First-principles data

sederholmite (nickel selenide) was studied in GW (G0W0@HSE06), where its calculated VBM–CBM gap equals 1.3 eV.
Within DFT-r2SCAN, double perovskite calcium magnesium tungstate is found to have a calculated VBM–CBM gap of 3.8 eV.
Within DFT-r2SCAN, NiRh2Te2 (space group Ibam) is found to have a calculated VBM–CBM gap of 0.0 eV.
MgTl6Br8 (space group #225) was studied in DFT-HSE06, where its calculated VBM–CBM gap equals 3.0 eV.